Simulation summary

Task: estimate the r2SCAN result for hexagonal InSn [P6̄m2] ((3,3) superlattice).
Answer: average DOS within approximately ±0.4 eV of the Fermi level 0.515 states/eV per atom

Q: What does r2SCAN give for monoclinic Mg₃ZnSe₂S₂ [Pm] ((2,2) superlattice)?
A: The cell volume per atom is 23.5 A^3/atom.

Q: What does WC give for MoSi2-type Au₂Al?
A: The average DOS within approximately ±0.4 eV of the Fermi level is 0.238 states/eV per atom.

Task: estimate the r²SCAN+rVV10 result for monoclinic HfTaS₂Se₂ [Cm].
Answer: theoretical band-gap energy 0.00 eV

Q: What does r2SCAN give for tetragonal W₂Rh₄CuNi [P4/nmm] ((2,2) superlattice)?
A: The density is 13.79 g/cm3, the mean nearest-neighbour distance is 2.654 Å, the length of lattice vector a is 3.854 Å, the cell length c is 14.61 Å, the average nearest-neighbor distance around Cu (CN = 12) is 2.679 Å and the average nearest-neighbor distance around Ni (CN = 12) is 2.678 Å.

Q: What does AM05 give for trigonal Ni₂AlSi₂ [P3̄m1]?
A: The average DOS within approximately ±0.4 eV of the Fermi level is 0.295 states/eV per atom.

Task: estimate the MACE-MPA-0 (machine-learned potential) result for tetragonal Ba₂ZrNbO₆ [P4/mmm] ((1,1) superlattice).
Answer: cell volume per atom 14.9 A^3/atom

Q: What does HISS give for tetragonal Mn₂FeIr₂CoAl₂ [P4̄m2]?
A: The theoretical band-gap energy is 0.00 eV.

Task: estimate the r2SCAN result for tetragonal MgCoPtIn [P4/mmm] ((1,1) superlattice).
Answer: average DOS within approximately ±0.4 eV of the Fermi level 0.495 states/eV per atom

Task: estimate the GW (G0W0@HSE06) result for rhombohedral ZnInAsS [R3m].
Answer: theoretical band-gap energy 1.19 eV

Q: What does PBEsol give for trigonal Ir₃Si₂ [P3̄m1]?
A: The heat of formation is -0.65 eV/atom.

Task: estimate the RPA@PBEsol result for hexagonal Co₅Cu [P6̄m2] (remark: doubtful: it includes the strain energy of another functional's geometry).
Answer: heat of formation 0.03 eV/atom

Task: estimate the LDA result for LaCoIn2Bi [P4/mmm].
Answer: average DOS within approximately ±0.4 eV of the Fermi level 0.686 states/eV per atom

Q: What does LDA give for hexagonal Ti₂Ir₂SiGe [P6̄m2]?
A: The average DOS within approximately ±0.4 eV of the Fermi level is 0.648 states/eV per atom.

Q: What does PBEsol give for CaPd2GeSi [I4mm]?
A: The cell volume per atom is 17.7 A^3/atom.

Q: What does PET-OMat-S (machine-learned potential) give for ZrTiTaVN2 [Pmm2] (1 + 1 superlattice)?
A: The arithmetic mean of the Voigt and Reuss shear moduli is 101.6 GPa, the Young's modulus (Voigt–Reuss–Hill average) is 261.4 GPa, the ν_H is 0.287, the aggregate compressional wave velocity V_P is 6.313 km s⁻¹, the polycrystalline transverse sound velocity is 3.453 km s⁻¹ and the Debye temperature from elastic wave velocities is 488.0 K.

Q: What does SevenNet-l3i5 (machine-learned potential) give for tetragonal CePt₄ [I4/mmm]?
A: The cell volume per atom is 19.0 A^3/atom.

Q: What does PBEsol give for monoclinic Rb₂K₂AgAuP₂ [Pm] ((2,2) superlattice) (remark: doubtful)?
A: The directional harmonic mean hole mass ⟨1/m_h*⟩⁻¹ is 4.306 m0.

Task: estimate the PBEsol result for tetragonal MgMnSe₂ [P4/mmm] ((1,1) superlattice) (remark: not the ground state).
Answer: cell volume per atom 19.4 A^3/atom

Q: What does r2SCAN give for Y4GePTe2 [Cmmm]?
A: The heat of formation is -1.50 eV/atom.

Q: What does PBEsol give for Zr2SiGe3 [Amm2]?
A: The average DOS within approximately ±0.4 eV of the Fermi level is 0.786 states/eV per atom.

Task: estimate the r²SCAN+D3(BJ) result for a sheet of BSe (two layers, turned 180°, Se over B).
Answer: bilayer E_bind per unit area 0.287 J m⁻²

Q: What does HSE06 give for orthorhombic Ag₂SiSSe₂ [Cmc2₁]?
A: The heat of formation is -0.39 eV/atom.

Task: estimate the r²SCAN+D3(BJ) result for trigonal TaNbS₄ [P3̄m1] ((4,4) superlattice).
Answer: heat of formation -1.28 eV/atom